DFT results

- Au2NbAl (space group P4/mmm): r2SCAN 5d-projected local density of states at the Fermi level per eV per gold atom 0.13, 4d-projected local density of states at the Fermi level per eV per niobium atom 1.27, 3p-projected local density of states at the Fermi level per eV per aluminum atom 0.26
- Ta10Ga6C (space group P-31m): r2SCAN unscreened free-carrier plasma energy ħω_p 3.12 eV, lowest unscreened intraband plasma energy over electric-field directions 2.08 eV, lowest plasmon energy 20.31 eV, solar-weighted absorptance of an optically thick sample 46 %, light transmittance τv of a 10 nm layer 18 %, hyperbolic window width 0.00 eV
- V4W (space group R-3m): r2SCAN Re(ε) at 633 nm 1.6, ε2 at 633 nm 24
- Ca2AlSi2 (space group P4/mbm): r2SCAN Si–Si nearest-neighbor distance 2.38 Å, distance between the nearest aluminum and silicon atoms 2.72 Å, distance between the nearest calcium and silicon atoms 3.01 Å
- Ca5Co2Sc2O12 (space group C2): r2SCAN+U electron effective mass me* along the b direction 24 m_e, me* (19° from a*) 30 m_e
- Sc2P (space group Pnma): r2SCAN Curie–Weiss temperature 59 K
- ScMgGe2 (space group P4/mmm): r2SCAN average Bader volume of Sc 11.9 Å3, average Bader volume of Mg 6.4 Å3, average Bader volume of Ge 27.7 Å3
- NbPd2Au2 (space group C2/m): r2SCAN worst-axis ρ0λ 24.9 ×10⁻¹⁶ Ω m²
- AgCoPO4 (space group I-4): r2SCAN+U antiferromagnetic transition temperature 1.9 K, mean-field ordering temperature 2.6 K, Curie–Weiss temperature -3.0 K, energy width of the spin-wave spectrum 0.48 meV, maximum magnon velocity 0.27 km s⁻¹, slowest magnon speed 0.16 km s⁻¹
- C9H13Cl2CuN3 (space group P-1): r2SCAN+rVV10 valence-band separation Ev1 − Ev2 within the VBM spin channel 0.08 eV
- YMn2PN (space group Cmcm): r2SCAN elastic constant C44 84.1 GPa, elastic constant C55 99.6 GPa, elastic constant C66 77.0 GPa
- CsEuTe3O8 (space group P-1): r2SCAN per-atom electron population of the occupied Te(5s) states 1.3, centroid of the occupied Te 5s PDOS (E_VBM = 0) -8.08 eV, per-atom electron population of the occupied Te(5p) states 1.9, centroid of the occupied Te 5p PDOS (E_VBM = 0) -4.21 eV, per-atom electron population of the occupied O(2p) states 5.0, centroid of the occupied O 2p PDOS (E_VBM = 0) -2.47 eV
- C15H16N2O3S (space group P-1): r2SCAN non-SOC r2SCAN band gap 3.00 eV
- La6GeS3Cl2 (space group C2/m): r2SCAN+rVV10 formation energy per atom -2.10 eV/atom
- Ti12Ga3Al (space group P4/mmm): r2SCAN 3d-projected local density of states at the Fermi level per eV per titanium atom 0.98, 4s-projected local density of states at the Fermi level per eV per gallium atom 0.013, 4p-projected local density of states at the Fermi level per eV per gallium atom 0.18, 3p-projected local density of states at the Fermi level per eV per aluminum atom 0.16
- La4RuAg (space group C2/c): r2SCAN distance between the nearest lanthanum and ruthenium atoms 2.61 Å, distance between the nearest lanthanum and silver atoms 3.18 Å